DFT results

When Fe₃Ni₂Pd₃ in Cmmm, no. 65 is calculated with optPBE-vdW, the density of states within about 0.4 eV of the Fermi level is 0.852 states/eV per atom, the spin polarisation near the Fermi level is -56.44 % and the largest spin moment on one atom is 2.898 μB. When Ir₅Rh₄ in I4/mmm, no. 139 is calculated with OFR2, the density of states within about 0.2 eV of the Fermi level is 1.013 states/eV per atom.